Calculated properties

At the PBEsol + dilute-defect thermodynamics level, interstitial silicon in W5Si3 (space group I4/mcm, tetragonal) (two Si atoms sharing one Si site, pair axis roughly ∥ ⟨001⟩) (remark: not checked against measurements) shows an effective formation energy at 300 °C in the stoichiometric crystal of 5.29 eV, an effective defect formation energy E_f,eff from the local Arrhenius slope of concentration at 300 °C, off-stoichiometric with 0.2 at.% excess Si of 4.35 eV and an effective defect formation energy E_f,eff from the local Arrhenius slope of concentration at 300 °C, off-stoichiometric with 0.2 at.% excess W of 5.65 eV. According to RPBE + dilute-defect thermodynamics, Co vacancy in CoSi2 (space group Fm-3m) (remark: the same calculation in r2SCAN missed its lab check on diffusion in compounds) has an effective formation energy at 300 °C in the stoichiometric crystal of 0.75 eV, an effective defect formation energy E_f,eff from the local Arrhenius slope of concentration at 300 °C, off-stoichiometric with 0.2 at.% excess Co of 1.37 eV and an effective defect formation energy E_f,eff from the local Arrhenius slope of concentration at 300 °C, off-stoichiometric with 0.2 at.% excess Si of 0.39 eV.